Calculated properties

Formula	Symmetry	Method	Remark	Result
Hf4GaGeB2	P-6m2	PBEsol	without LO-TO splitting	highest phonon wavenumber at q = 0 (without LO–TO splitting) 576 1/cm
Sn4ZnSe2Te3	R3m	HSE06	-	computed energy gap 0.39 eV